Task: estimate the AM05 result for Rb2CaCdF6 (Fm-3m).
Answer: orientationally averaged electronic relative permittivity εr,∞ 2.258, directionally averaged long-wavelength refractive index 1.503 and birefringence (ne − no) 0.000